r2SCAN+rVV10 with HSE06 band edges gives P4/mmm FePt(001) on Fd-3m ZnCr2O4(100) (remark: this method failed a lab check: a barrier's change between two metals on one substrate) an electron barrier of 2.24 eV and a hole barrier of 2.02 eV.